Hf (space group P63/mmc), in shear on (10-10) along [-12-10], other stresses relaxed
functional: r²SCAN
true stress in shear at 12.2% strain: 5.02 GPa
true stress in shear at 14% strain: 4.44 GPa